A (111) slab of CoAl₂ (space group Fd3̄m, No. 227) (no spin) was studied in DFT-r2SCAN, where its surface energy equals 1.91 J/m2.
Within DFT-r2SCAN, a (101) slab of pentalithium aluminate (Li₅AlO₄) (space group Pmmn, No. 59) is found to have a surface energy of 0.91 J/m2.
Within r2SCAN+rVV10, a (112) slab of Pr₄SnBi₂ (space group I4̄2d, No. 122) is found to have a surface energy of 1.03 J/m2.
Within r2SCAN+rVV10, a (101) slab of Be₂Sn₂As₃P (space group C2, No. 5) is found to have a surface energy of 1.03 J/m2.
Within r2SCAN+rVV10, a (112) slab of Si₂BP (space group I4̄2d, No. 122) is found to have a surface energy of 1.83 J/m2.
Within r2SCAN+D4, the (10-17) surface of La2Ga2Se (space group R-3m) is found to have a surface energy of 1.11 J/m2.
Within r2SCAN+rVV10, the (100) surface of CuInSiTe4 (space group I-4) is found to have a surface energy of 0.49 J/m2.
Within DFT-r2SCAN, a (211) slab of PuPd₈ (space group I4/mmm, No. 139) is found to have a surface energy of 1.61 J/m2.
A (112̄0) slab of ordered Mg₀.₈Cd₀.₂Se (space group R3m, No. 160) was studied in r2SCAN+rVV10, where its surface energy equals 0.60 J/m2.
Within DFT-r2SCAN, the (101) surface of AgZn2AlSe4 (space group I-42m) is found to have a surface energy of 0.45 J/m2.
Within DFT-r2SCAN, a (112̄1) slab of Li₃BiS₃ (space group P3̄1m, No. 162) is found to have a surface energy of 0.34 J/m2.
A (010) slab of CrB-type ScGa was studied in DFT-r2SCAN, where its surface energy equals 0.98 J/m2.
Within DFT-r2SCAN, a (112̄4) slab of SrNi₂Ge (space group P6₃/mmc, No. 194) (no spin) is found to have a surface energy of 1.17 J/m2.
Within r2SCAN+rVV10, the (10-12) surface of SrMg5Bi4 (space group P-3m1) is found to have a surface energy of 0.48 J/m2.
Within DFT-r2SCAN, a (001) slab of Ti₅AlSb₂ (space group I4/mcm, No. 140) is found to have a surface energy of 1.68 J/m2.
Within DFT-r2SCAN, the (11-23) surface of Nb3Mo13 (space group R-3m) is found to have a surface energy of 3.27 J/m2.
A (103) slab of tetrasulfur tetranitride (S₄N₄) (space group I4̄2m, No. 121) was studied in DFT-r2SCAN (remark: perhaps lowered by a distortion), where its surface energy equals 0.02 J/m2.
A (100) slab of PtZnGe (space group Pnma, No. 62) was studied in DFT-r2SCAN, where its surface energy equals 0.71 J/m2.
The (010) surface of BiNbO4 (space group Pnna) was studied in DFT-r2SCAN, where its surface energy equals 0.68 J/m2.
A (110) slab of Ag₂HgSnTe₂S₂ (space group C2, No. 5) was studied in DFT-r2SCAN, where its surface energy equals 0.27 J/m2.
Within DFT-r2SCAN, a (010) slab of Mg₂GeSiN₄ (space group Pmn2₁, No. 31) is found to have a surface energy of 1.54 J/m2.
A (211) slab of tetragonal Nb₅Ge₃ was studied in DFT-r2SCAN, where its surface energy equals 2.09 J/m2.
Within DFT-r2SCAN, a (100) slab of NaGaGe₂O₆ clinopyroxene is found to have a surface energy of 0.81 J/m2.
A (010) slab of wurtzite-derived Zn₃WN₄ was studied in DFT-r2SCAN, where its surface energy equals 0.98 J/m2.